ωB97X-D3(BJ) run on gaseous OsO2(CH3O)(OH) finished: electric dipole magnitude = 3.09 D
CCSD(T)//ωB97X-D3(BJ) run on gas-phase reaction between AlH(CH3)2 and SiF2 yielding the insertion product AlH(SiF2CH3)(CH3) finished: ΔH_rxn at 298 K = -129.8 kJ/mol
LAK + Landauer transport run on bcc Mo(110)/hcp Ti(0001) (2 ML)/bcc Mo(110) junction, listed from the bottom up, matched at 15:14:15 surface cells, strained by up to 0.9%, close-packed rows parallel (remark: the same calculation in r2SCAN missed its lab check on sharp joins of pure metals; an idealized interface; a layer is distorted or partly rebuilt) finished: area-normalized resistance = 1.74 fΩ m², mean probability of electron backscattering at the interface = 65.7 %, areal Landauer conductance = 0.3772 ×10¹⁵ S/m²
DFT-r2SCAN run on wurtzite Al0.67Sc0.33N doped with 16.7% Y on the cation sites, (0001) film at +2% biaxial strain, one quasi-random Al24Sc16Y8N48 cell, single domain (remark: not checked against measurements) finished: stiffness coefficient C11 = 243 GPa, stiffness coefficient C12 = 136 GPa, stiffness coefficient C13 = 121 GPa, stiffness coefficient C33 = 148 GPa, stiffness coefficient C44 = 108 GPa
transition-state theory on r2SCAN+rVV10 run on hydroxylated m-HfO2(-111), OH_t = 2.3 nm⁻² and OH_br = 2.3 nm⁻² (t = terminal, br = bridging), reaction O-H* + (O)2Hf(NEtMe)2* → (O)3Hf(NEtMe)* + HNEtMe (later ligand exchange; following O-H* + Hf(NEtMe)4 → O-Hf(NEtMe)3* + HNEtMe and then O-H* + O-Hf(NEtMe)3* → (O)2Hf(NEtMe)2* + HNEtMe; the grafted Hf is bonded to three O of the surface), 1.31 nm² cell (remark: this method missed its lab check on barriers; a lower path may exist; the products lie above the transition state) finished: log k (base 10, s⁻¹), 100 °C = -2.1, log k (base 10, s⁻¹), 200 °C = 1.0, log k (base 10, s⁻¹), 300 °C = 3.0, log k (base 10, s⁻¹), 400 °C = 4.5
DFT-r2SCAN run on non-crystalline In–Ga–Zn oxide with [In]:[Ga]:[Zn] = 3:2:1, Ga atom (bonded to 5 O; 2.70 Å from the defect) at interstitial H (charge -1; as H on metal; nearest metals In at 1.7 Å, In at 2.0 Å, Ga at 2.6 Å, Ga at 2.7 Å and Ga at 3.5 Å) (remark: such values missed their lab check; a learned potential made the glass; usually not the lowest form at this charge) finished: C_Q(⁷¹Ga) = -25.1 MHz, quadrupolar asymmetry = 0.59
binary-encounter-Bethe (BEB) theory on Hartree-Fock orbitals with an ωB97M-V threshold run on gaseous Mo(CO)3, name: tricarbonylmolybdenum (remark: not checked against measurements; Hartree-Fock's electronic state may differ from DFT's) finished: k_ion (Maxwellian electrons, kBT = 2 eV) = 8.8e-16 m³/s, k_ion (Maxwellian electrons, kBT = 3 eV) = 4.8e-15 m³/s, k_ion (Maxwellian electrons, kBT = 5 eV) = 2.3e-14 m³/s, k_ion (Maxwellian electrons, kBT = 10 eV) = 1e-13 m³/s
HISS + one-dimensional multiphonon theory with HSE06 coupling run on beta-Si3N4 (P63/m), P on Si's site, net spin 0 μB at charge +1 and 1 μB at charge 0 (remark: one charge is never the lowest (negative U); from an extrapolated curve; near or past the s-wave limit, so it only shows fast capture; such values missed their lab check badly, and real capture can be far faster) finished: direct nonradiative multiphonon electron capture cross section at T = 300 K, initial charge state +1 = 7.8e-13 cm²
r2SCAN-D4//ωB97X-D3(BJ) run on gas-phase dissociative ionization e⁻ + MoO2Cl2(SMe2) → MoOCl2(SMe2)⁺ + O + 2 e⁻ (remark: not checked against measurements) finished: thermochemical threshold at 0 K = 12.83 eV
r2SCAN+rVV10 run on trimethyl(pyrrolidino)silane adsorbed on Si(100)-(2×1), with one OH and one H on each dimer, and every OH on the same side of the row, coverage 0.85 per nm², intact (remark: not checked against measurements) finished: E_ads (negative for stable adsorption) = -0.89 eV
ωB97M-V/SMD//B3LYP-D4 run on the second intermediate in the aqueous cleavage of the Si-O bond of Si(OH)3-OGa(OH)2(H2O) (a cluster model of a silicate of Ga) by acid hydrolysis with H3O⁺, 3 further explicit waters, etchant at 1 mol/L, associative path; at this point: adduct finished: WBI of the Si–O bond to the leaving group = 0.40, IAO charge on the central Si atom = 1.89 e, IAO atomic charge on the departing O atom = -0.81 e
DFT-r2SCAN run on cubic platinum dialuminide (PtAl2) (Fm-3m, cubic), fluorite-type structure, in tension along [100], other stresses relaxed finished: Young's modulus E in the linear elastic regime = 100 GPa